Simulation summary

Crystal	Space group	System	Functional	Ionization energy [eV]
monoclinic SrCuTaS4 (110)	P21/m	9.2 Å thin film	r2SCAN meta-GGA	5.64